First-principles data

At the r²SCAN level, CsNaSeF6 [P312] shows a valence-band separation Ev1 − Ev2 of 2.21 eV.

According to r2SCAN+rVV10, monoclinic C10H22O2 [P2_1/c, monoclinic] has a valence-band separation Ev1 − Ev2 of 0.00 eV.